First-principles data

ZnInGaSe4 (I-4), holes / HSE06 with spin–orbit coupling / Seebeck coefficient at 900 K (doping 1e+18 per cm³): 686 μV/K / Seebeck coefficient at 900 K (doping 1e+19 per cm³): 488 μV/K / Seebeck coefficient at 900 K (doping 1e+20 per cm³): 296 μV/K / Seebeck coefficient at 900 K (doping 1e+21 per cm³): 136 μV/K
Y2Cu2In (P4/mbm, No. 127) / r2SCAN meta-GGA / mean phonon frequency (Y): 125 cm-1 / mean phonon frequency (Cu): 130 cm-1 / mean phonon frequency (In): 93 cm-1